| Crystal | Symmetry | Functional | net spin moment [μ_B/atom] |
|---|---|---|---|
| orthorhombic MgCrIrS<sub>4</sub> | Imma, No. 74 | DFT-r2SCAN | 0.00 |